Computed values

r2SCAN meta-GGA gives BaSrCa$_{2}$In$_{4}$ (space group R$\bar{3}$m, #166) a reflection dip wavelength λ$_{dip}$ of 520 nm and a reflectance R(λ$_{dip}$) of 57 %.